DFT results

The initial uptake of bis(acetylacetonato)dicarbonylruthenium with no inhibitor on clean (0001) surface of ruthenium in comparison with amorphous Ta2O5 bearing 4.7 OH per square nanometer (precursor pressure of 10 Pa) was studied in transition-state theory on r²SCAN+rVV10 (no better than guessing on published processes) (remark: this method missed its lab check on sticking probabilities; first steps on ideal surfaces, not a film's selectivity; one patch of a glass that a learned potential made; the slab has a lower form; this approach missed its lab check on selectivity; uptake on Ru(0001) may be too high; uptake on Ta2O5 may be too low), where its decadic logarithm of the uptake rate ratio r(Ru(0001))/r(Ta2O5) at 250 °C equals 5.6 and its decadic logarithm of the uptake rate ratio r(Ru(0001))/r(Ta2O5) at 350 °C equals 5.9.

Within a collision-limit estimate on CCSD(T)//PBE0-D3(BJ) with Lindemann falloff, the gas-phase reaction Al(CH2CHCH2)I2 → Al(CH2CHCH2)I + I (remark: not checked against measurements) is found to have a lg(k_upper / s⁻¹) at 300 °C, 100 Pa of N2 of -13.7.